Simulation summary

Crystal  Symmetry  Case  Functional  Remark  Mean density of states in a window of roughly ±0.2 eV centred on E_F [states/eV per atom]
orthorhombic Ag₂AsSe₃  #44  (010) surface plane, 6.0 Å slab  HSE06  doubtful  0.096